Simulation summary

HSE06 predicts that Cu₂HgSnS₄ (110) [Pmn2₁] (10.1 Å film) has a CBM depth below vacuum of 4.2 eV.
MS0 predicts that lanthanum(III) selenide (0001) [R-3c] (6.5 Å film) has a CBM depth below vacuum of 2.3 eV.
PBEsol predicts that the (11-20) surface of MgLa2SnO6 [R-3] (11.4 Å film) has a CBM depth below vacuum of 3.3 eV.
HSEsol predicts that vanadium dioxide (100) [P-1] (13.8 Å film) (remark: doubtful: this k-mesh is coarse for a metal) has a CBM depth below vacuum of 3.8 eV.
HSE06 gives Al₂PAs (110) [I-42d] (7.9 Å film) a CBM depth below vacuum of 4.1 eV.
BEEF-vdW gives the (001) surface of NaScGe2O6 [C2/c] (10.7 Å film) a CBM depth below vacuum of 4.3 eV.
PBEsol predicts that AgHS (110) [Ama2] (4.3 Å film) has a CBM depth below vacuum of 2.8 eV.
HSEsol predicts that LiSn₃BiTe₅ (11-20) [R3m] (6.6 Å film) has a CBM depth below vacuum of 4.2 eV.
r²SCAN predicts that the (001) surface of CsZnBr3 [C2/m] (11.6 Å film) has a CBM depth below vacuum of 2.0 eV.
LDA gives an atomically thin sheet of BeTlSbCl₆ [P3] (1 layer) (remark: doubtful) a CBM depth below vacuum of 1.6 eV.
rev-vdW-DF2 predicts that a neutral Se monovacancy (V_{Se}) (next to 2 Pd and 1 Sn) in a sheet of PdSnSe₄ (36-atom cell) has a CBM depth below vacuum of 5.2 eV.
TASK gives 2H-silicon (10-11) (10.3 Å film, hydrogen-capped) a CBM depth below vacuum of 3.4 eV.